At the optB88-vdW//rev-vdW-DF2 level, the reaction 0.7234 W(s) + H2O2(g) → 0.04255 W17O47(s) + H2(g) (remark: not checked against measurements) shows a ΔE_elec of reaction of -5.09 eV, a ΔrG at 200 °C, pi = 1 bar for every gas of -4.98 eV, a ΔrG at 300 °C, pi = 1 bar for every gas of -4.92 eV and a ΔrG at 400 °C, pi = 1 bar for every gas of -4.87 eV.
According to optB88-vdW//rev-vdW-DF2, the reaction MoO2(acac)2(g) + 6 SiH4(g) → Mo(s) + 10/3 CH3CCH(g) + 6 SiO(g) + 37/3 H2(g) (acac: acetylacetonate) (remark: this method missed its lab check, putting depositions too far uphill) has a ΔE_elec of reaction of 13.63 eV, a ΔrG at 200 °C, pi = 1 bar for every gas of 2.86 eV, a ΔrG at 300 °C, pi = 1 bar for every gas of 0.84 eV and a ΔrG at 400 °C, pi = 1 bar for every gas of -1.18 eV.
At the rev-vdW-DF2 level, the reaction TaH3Cp2(g) + 2 SiH4(g) → TaSi2(s) + 5 C2H2(g) + 11/2 H2(g) (remark: this method missed its lab check, putting depositions too far uphill) shows a ΔE_elec of reaction of 9.85 eV, a ΔrG at 200 °C, pi = 1 bar for every gas of 4.07 eV, a ΔrG at 300 °C, pi = 1 bar for every gas of 2.99 eV and a ΔrG at 400 °C, pi = 1 bar for every gas of 1.90 eV.
According to optB88-vdW//rev-vdW-DF2, the reaction Hf(N(CH3)2)4(g) + SiH4(g) → HfSi(s) + 4 CH3NCH2(g) + 4 H2(g) (remark: this method missed its lab check, putting depositions too far uphill) has a ΔE_elec of reaction of 5.18 eV, a ΔrG at 200 °C, pi = 1 bar for every gas of 0.67 eV, a ΔrG at 300 °C, pi = 1 bar for every gas of -0.12 eV and a ΔrG at 400 °C, pi = 1 bar for every gas of -0.91 eV.
At the RPBE//rev-vdW-DF2 level, the reaction Ir(hfac)(CO)2(g) + 5/2 N2H4(g) → Ir(s) + 2 CO2(g) + 5 HCN(g) + 6 HF(g) (hfac: hexafluoroacetylacetonate) (remark: this method missed its lab check, putting depositions too far uphill) shows a ΔE_elec of reaction of -0.57 eV, a ΔrG at 200 °C, pi = 1 bar for every gas of -8.25 eV, a ΔrG at 300 °C, pi = 1 bar for every gas of -9.68 eV and a ΔrG at 400 °C, pi = 1 bar for every gas of -11.11 eV.
According to r2SCAN+rVV10//rev-vdW-DF2, the reaction 1/2 [CoCl2]2(g) + 5/3 SiH3N(CH3)2(g) → CoSi(s) + 2/3 SiCl3N(CH3)2(g) + CH3NCH2(g) + 3 H2(g) (remark: this method missed its lab check, putting depositions too far uphill) has a ΔE_elec of reaction of -1.67 eV, a ΔrG at 200 °C, pi = 1 bar for every gas of -3.04 eV, a ΔrG at 300 °C, pi = 1 bar for every gas of -3.27 eV and a ΔrG at 400 °C, pi = 1 bar for every gas of -3.51 eV.
According to r2SCAN+rVV10//rev-vdW-DF2, the reaction W(CH3)6(g) + 3 chd(g) → W(s) + 3 C6H6(g) + 6 CH4(g) (chd: 1,3-cyclohexadiene) (remark: this method missed its lab check, putting depositions too far uphill) has a ΔE_elec of reaction of -7.89 eV, a ΔrG at 200 °C, pi = 1 bar for every gas of -10.93 eV, a ΔrG at 300 °C, pi = 1 bar for every gas of -11.53 eV and a ΔrG at 400 °C, pi = 1 bar for every gas of -12.12 eV.
At the optB88-vdW//rev-vdW-DF2 level, the reaction 45/13 ZrAl3(s) + Al(CH3CH(CH2)CH3)3(g) → 37/13 Al4C3(s) + 45/13 ZrC(s) + 27/2 H2(g) (remark: this method missed its lab check, putting depositions too far uphill) shows a ΔE_elec of reaction of -0.81 eV, a ΔrG at 200 °C, pi = 1 bar for every gas of -10.34 eV, a ΔrG at 300 °C, pi = 1 bar for every gas of -11.68 eV and a ΔrG at 400 °C, pi = 1 bar for every gas of -13.07 eV.
According to r2SCAN+rVV10//rev-vdW-DF2, MoSi2(s) formation via MoF5(g) + 13/2 Si2Cl6(g) → MoSi2(s) + 39/4 SiCl4(g) + 5/4 SiF4(g) (remark: this method missed its lab check, putting depositions too far uphill) has a ΔE_elec of reaction of -8.34 eV, a ΔrG at 200 °C, pi = 1 bar for every gas of -9.90 eV, a ΔrG at 300 °C, pi = 1 bar for every gas of -10.18 eV and a ΔrG at 400 °C, pi = 1 bar for every gas of -10.44 eV.
According to r2SCAN+rVV10//rev-vdW-DF2, the reaction 13/5 Ti5Si3(s) + SiH2Cl2(g) → 11/5 Ti5Si4(s) + TiCl2(s) + TiH2(s) (remark: not checked against measurements) has a ΔE_elec of reaction of -3.45 eV, a ΔrG at 200 °C, pi = 1 bar for every gas of -2.25 eV, a ΔrG at 300 °C, pi = 1 bar for every gas of -2.01 eV and a ΔrG at 400 °C, pi = 1 bar for every gas of -1.78 eV.
According to RPBE//rev-vdW-DF2, the reaction Ru(hfac)2(CO)2(g) + 4 N2H4(g) → Ru(s) + 6 HCN(g) + 6 CO(g) + N2(g) + 12 HF(g) (hfac: hexafluoroacetylacetonate) (remark: this method missed its lab check, putting depositions too far uphill) has a ΔE_elec of reaction of 2.34 eV, a ΔrG at 200 °C, pi = 1 bar for every gas of -14.31 eV, a ΔrG at 300 °C, pi = 1 bar for every gas of -17.42 eV and a ΔrG at 400 °C, pi = 1 bar for every gas of -20.52 eV.
At the RPBE//rev-vdW-DF2 level, the reaction 1/2 W(s) + SiH4(g) → 1/2 WSi2(s) + 2 H2(g) (remark: not checked against measurements) shows a ΔE_elec of reaction of -0.46 eV, a ΔrG at 200 °C, pi = 1 bar for every gas of -0.96 eV, a ΔrG at 300 °C, pi = 1 bar for every gas of -1.05 eV and a ΔrG at 400 °C, pi = 1 bar for every gas of -1.15 eV.
According to r2SCAN+rVV10//rev-vdW-DF2, the reaction Ni(Me-amd)2(g) + Si2H6(g) → NiSi2(s) + 2 HMe-amd(g) + 2 H2(g) (HMe-amd: N,N'-dimethylacetamidine, Me-amd: N,N'-dimethylacetamidinate) (remark: this method missed its lab check, putting depositions too far uphill) has a ΔE_elec of reaction of -2.96 eV, a ΔrG at 200 °C, pi = 1 bar for every gas of -3.88 eV, a ΔrG at 300 °C, pi = 1 bar for every gas of -4.09 eV and a ΔrG at 400 °C, pi = 1 bar for every gas of -4.30 eV.
According to rev-vdW-DF2, the reaction 5 MoH2Cp2(g) + 3 SiHCl3(g) + 3 H2(g) → Mo5Si3(s) + 10 CpH(g) + 9 HCl(g) (remark: this method missed its lab check, putting depositions too far uphill) has a ΔE_elec of reaction of 4.65 eV, a ΔrG at 200 °C, pi = 1 bar for every gas of -1.32 eV, a ΔrG at 300 °C, pi = 1 bar for every gas of -2.63 eV and a ΔrG at 400 °C, pi = 1 bar for every gas of -3.90 eV.
According to optB88-vdW//rev-vdW-DF2, the reaction Co(iPr-amd)2(g) + 2 SiH4(g) → CoSi2(s) + 4 CH3CCH(g) + 2 CH3CN(g) + 10 H2(g) + N2(g) (iPr-amd: N,N'-diisopropylacetamidinate) (remark: this method missed its lab check, putting depositions too far uphill) has a ΔE_elec of reaction of 10.87 eV, a ΔrG at 200 °C, pi = 1 bar for every gas of -0.77 eV, a ΔrG at 300 °C, pi = 1 bar for every gas of -2.78 eV and a ΔrG at 400 °C, pi = 1 bar for every gas of -4.80 eV.
At the r2SCAN+rVV10//rev-vdW-DF2 level, the reaction 5 Al(CH3CH(CH2)CH3)3(g) + NiCp2(g) → NiAl3(s) + 2 Al(CH3CH(CH2)CH3)2Cp(g) + 11 CH3C(CH2)CH3(g) + 11/2 H2(g) (remark: this method missed its lab check, putting depositions too far uphill) shows a ΔE_elec of reaction of 5.72 eV, a ΔrG at 200 °C, pi = 1 bar for every gas of -4.58 eV, a ΔrG at 300 °C, pi = 1 bar for every gas of -6.41 eV and a ΔrG at 400 °C, pi = 1 bar for every gas of -8.24 eV.
At the optB88-vdW//rev-vdW-DF2 level, the reaction Ni(iPr-amd)2(g) + AlH3(N(CH3)3)(g) → NiAl(s) + 2 CH3CH(CH3)NC(CH3)NC(CH3)CH3(g) + N(CH3)3(g) + 5/2 H2(g) (iPr-amd: N,N'-diisopropylacetamidinate) (remark: this method missed its lab check, putting depositions too far uphill) shows a ΔE_elec of reaction of -0.21 eV, a ΔrG at 200 °C, pi = 1 bar for every gas of -3.12 eV, a ΔrG at 300 °C, pi = 1 bar for every gas of -3.65 eV and a ΔrG at 400 °C, pi = 1 bar for every gas of -4.17 eV.
According to r2SCAN+rVV10//rev-vdW-DF2, the reaction Zr(N(CH3)2)4(g) + 3 [Al(CH3)2Cl]2(g) → ZrAl3(s) + 3 Al(CH3)Cl2(g) + 4 CH3NCH2(g) + 2 H2(g) + 9 CH3(g) (remark: this method missed its lab check, putting depositions too far uphill) has a ΔE_elec of reaction of 24.49 eV, a ΔrG at 200 °C, pi = 1 bar for every gas of 13.25 eV, a ΔrG at 300 °C, pi = 1 bar for every gas of 11.25 eV and a ΔrG at 400 °C, pi = 1 bar for every gas of 9.27 eV.
At the RPBE//rev-vdW-DF2 level, the reaction Co(CH2CHCH2)(CO)3(g) + 1/2 CH3OH(g) → Co(s) + 3/2 CH2CCH2(g) + 3/2 CO2(g) + 1/2 HCHO(g) (remark: this method missed its lab check, putting depositions too far uphill) shows a ΔE_elec of reaction of 1.21 eV, a ΔrG at 200 °C, pi = 1 bar for every gas of -0.21 eV, a ΔrG at 300 °C, pi = 1 bar for every gas of -0.47 eV and a ΔrG at 400 °C, pi = 1 bar for every gas of -0.73 eV.
At the RPBE//rev-vdW-DF2 level, the net reaction ZrF4(g) + 4SiHCl3(g) + 4H2(g) = ZrSi2(s) + 2SiF2(g) + 12HCl(g) (remark: this method missed its lab check, putting depositions too far uphill) shows a ΔE_elec of reaction of 11.36 eV, a ΔrG at 200 °C, pi = 1 bar for every gas of 7.79 eV, a ΔrG at 300 °C, pi = 1 bar for every gas of 7.08 eV and a ΔrG at 400 °C, pi = 1 bar for every gas of 6.37 eV.
According to r2SCAN+rVV10//rev-vdW-DF2, the reaction 1/4 ZrSi2(s) + SiH3Cl(g) → 3/2 Si(s) + 1/4 ZrCl4(g) + 3/2 H2(g) (remark: this method missed its lab check, putting depositions too far uphill) has a ΔE_elec of reaction of -0.33 eV, a ΔrG at 200 °C, pi = 1 bar for every gas of -0.69 eV, a ΔrG at 300 °C, pi = 1 bar for every gas of -0.75 eV and a ΔrG at 400 °C, pi = 1 bar for every gas of -0.82 eV.
At the optB88-vdW//rev-vdW-DF2 level, the reaction 11 HfCpCl3(g) + 1/2 Si2Cl6(g) → Hf2Si(s) + 9 HfCl4(g) + 55/2 C2H2(g) (remark: this method missed its lab check, putting depositions too far uphill) shows a ΔE_elec of reaction of 67.60 eV, a ΔrG at 200 °C, pi = 1 bar for every gas of 45.02 eV, a ΔrG at 300 °C, pi = 1 bar for every gas of 40.89 eV and a ΔrG at 400 °C, pi = 1 bar for every gas of 36.74 eV.
According to optB88-vdW//rev-vdW-DF2, the reaction 1/2 [Cu(iPr-amd)]2(g) + 3 Al(C2H5)3(g) → CuAl2(s) + Al(iPr-amd)(C2H5)2(g) + 7/2 C2H4(g) + 7/2 C2H6(g) (iPr-amd: N,N'-diisopropylacetamidinate) (remark: this method missed its lab check, putting depositions too far uphill) has a ΔE_elec of reaction of -1.86 eV, a ΔrG at 200 °C, pi = 1 bar for every gas of -4.61 eV, a ΔrG at 300 °C, pi = 1 bar for every gas of -5.15 eV and a ΔrG at 400 °C, pi = 1 bar for every gas of -5.67 eV.
According to r2SCAN+rVV10//rev-vdW-DF2, the reaction Ti(CH3CH(CH3)O)4(g) + 2 SiHCl3(g) → TiSi2(s) + 4 CH3C(CH3)O(g) + 6 HCl(g) (remark: this method missed its lab check, putting depositions too far uphill) has a ΔE_elec of reaction of 10.89 eV, a ΔrG at 200 °C, pi = 1 bar for every gas of 5.11 eV, a ΔrG at 300 °C, pi = 1 bar for every gas of 4.05 eV and a ΔrG at 400 °C, pi = 1 bar for every gas of 3.00 eV.
At the RPBE//rev-vdW-DF2 level, the reaction Sc(Me-amd)Cp2(g) + 3/2 SiH3N(CH3)2(g) → ScSi(s) + 27/4 C2H4(g) + 7/2 HCN(g) + 1/2 SiH4(g) (Me-amd: N,N'-dimethylacetamidinate) (remark: this method missed its lab check, putting depositions too far uphill) shows a ΔE_elec of reaction of 7.68 eV, a ΔrG at 200 °C, pi = 1 bar for every gas of 0.94 eV, a ΔrG at 300 °C, pi = 1 bar for every gas of -0.34 eV and a ΔrG at 400 °C, pi = 1 bar for every gas of -1.61 eV.
According to rev-vdW-DF2, the reaction 5 Ti(CH3)2Cp2(g) + 6 Si2Cl6(g) + 20 H2(g) → Ti5Si3(s) + 9 SiCl4(g) + 30 C2H4(g) (remark: this method missed its lab check, putting depositions too far uphill) has a ΔE_elec of reaction of 6.63 eV, a ΔrG at 200 °C, pi = 1 bar for every gas of -0.10 eV, a ΔrG at 300 °C, pi = 1 bar for every gas of -1.93 eV and a ΔrG at 400 °C, pi = 1 bar for every gas of -3.64 eV.
According to optB88-vdW//rev-vdW-DF2, the reaction Cu(hfac)2(g) + N2H4(g) → Cu(s) + 2 Hhfac(g) + NHNH(g) (Hhfac: hexafluoroacetylacetone (enol), hfac: hexafluoroacetylacetonate) (remark: this method missed its lab check, putting depositions too far uphill) has a ΔE_elec of reaction of 0.44 eV, a ΔrG at 200 °C, pi = 1 bar for every gas of -0.59 eV, a ΔrG at 300 °C, pi = 1 bar for every gas of -0.78 eV and a ΔrG at 400 °C, pi = 1 bar for every gas of -0.96 eV.
At the optB88-vdW//rev-vdW-DF2 level, the reaction Pt(acac)2(g) + 3/2 SiH(CH3)3(g) → Pt(s) + 3/2 SiH3OC(CH3)(CHC(CH3)(O))(g) + 1/2 CH3C(CH2)OH(g) + 5/2 C2H4(g) + 1/2 HCHO(g) (acac: acetylacetonate) (remark: this method missed its lab check, putting depositions too far uphill) shows a ΔE_elec of reaction of 3.15 eV, a ΔrG at 200 °C, pi = 1 bar for every gas of 0.95 eV, a ΔrG at 300 °C, pi = 1 bar for every gas of 0.56 eV and a ΔrG at 400 °C, pi = 1 bar for every gas of 0.17 eV.
At the r2SCAN+rVV10//rev-vdW-DF2 level, the reaction Ni(EtCp)2(g) + SiH4(g) → NiSi(s) + EtCpH(g) + cyclo[C(CHCH3)CHCHCHCH](g) + 2 H2(g) (EtCpH: 1-ethylcyclopentadiene) (remark: this method missed its lab check, putting depositions too far uphill) shows a ΔE_elec of reaction of -0.40 eV, a ΔrG at 200 °C, pi = 1 bar for every gas of -1.76 eV, a ΔrG at 300 °C, pi = 1 bar for every gas of -2.01 eV and a ΔrG at 400 °C, pi = 1 bar for every gas of -2.27 eV.
According to optB88-vdW//rev-vdW-DF2, the reaction Ti(CH3)2Cp2(g) + SiH3N(CH3)2(g) → TiSi(s) + 16/7 CpH(g) + HN(CH3)2(g) + H2(g) + 4/7 CH4(g) (remark: this method missed its lab check, putting depositions too far uphill) has a ΔE_elec of reaction of 1.09 eV, a ΔrG at 200 °C, pi = 1 bar for every gas of -0.80 eV, a ΔrG at 300 °C, pi = 1 bar for every gas of -1.17 eV and a ΔrG at 400 °C, pi = 1 bar for every gas of -1.54 eV.
At the optB88-vdW//rev-vdW-DF2 level, the reaction Ti(CH3CH(CH3)O)4(g) + 7/2 N2H4(g) → TiN(s) + 4 CH3C(CH3)O(g) + 6 NH3(g) (remark: this method missed its lab check, putting depositions too far uphill) shows a ΔE_elec of reaction of -2.24 eV, a ΔrG at 200 °C, pi = 1 bar for every gas of -6.99 eV, a ΔrG at 300 °C, pi = 1 bar for every gas of -7.87 eV and a ΔrG at 400 °C, pi = 1 bar for every gas of -8.74 eV.
According to RPBE//rev-vdW-DF2, the reaction 3 Hf(N(CH3)2)3Cp(g) + 4 NH3(g) → Hf3N4(s) + 3 CpH(g) + 9/2 C2H4(g) + 9 HCN(g) + 18 H2(g) (remark: this method missed its lab check, putting depositions too far uphill) has a ΔE_elec of reaction of 19.13 eV, a ΔrG at 200 °C, pi = 1 bar for every gas of -3.44 eV, a ΔrG at 300 °C, pi = 1 bar for every gas of -7.15 eV and a ΔrG at 400 °C, pi = 1 bar for every gas of -10.87 eV.